{"compound": "Cs2Cd3Te4", "space_group": "Ibam", "method": "r2SCAN+rVV10", "energy to give off solid Cd [eV per Cd atom]": 1.04}
{"compound": "BaPtCd", "space_group": "F-43m, #216", "method": "r2SCAN+rVV10", "remark": "the crystal is unstable", "energy to give off solid Cd [eV per Cd atom]": -0.23}